First-principles data

## amorphous indium-gallium oxide (2:1 In:Ga), O atom (bonded to 3 In; 3.85 Å from the defect) at interstitial H (charge -1; as a hydroxyl; nearest metals Ga at 2.4 Å, In at 2.6 Å, Ga at 2.8 Å, In at 3.0 Å and In at 3.1 Å)
HSE06 on r2SCAN geometries results
remark: such values missed their lab check; a learned potential made the glass; metals trap two of the electrons, and in HSE06 such forms are almost never as stable as charge +1
quadrupole coupling C_Q of ¹⁷O: 5.75 MHz

## amorphous InGaZnO4 (cooled at 270 K/ps), O atom (bonded to 2 In and 1 Zn; 2.84 Å from the defect) at an O vacancy with one H 2.1 Å away (charge -1; as H on metal; the missing O was bonded to 1 Ga and 3 Zn; the metals nearest to the vacant site are Ga at 1.7 Å, Zn at 1.8 Å, Zn at 2.0 Å, Zn at 2.6 Å and Zn at 2.7 Å)
LAK on r2SCAN geometries results
remark: such values missed their lab check; a learned potential made the glass; it may ionize in a larger cell; metals trap two of the electrons, and in HSE06 such forms are almost never as stable as charge +1; includes a lasting rearrangement of the glass
quadrupole coupling C_Q of ¹⁷O: 3.23 MHz